Simulation summary

formula & space group & case & functional & result \\
\hline
SrScInSnO6 & R3 & - & HSE06 & calculated lowest direct bandgap 4.299 eV \\
Cu₂Ni & I4/mmm & -0.8% strain applied along the [110] axis & HSE06 & V/N 11 Å³ per atom \\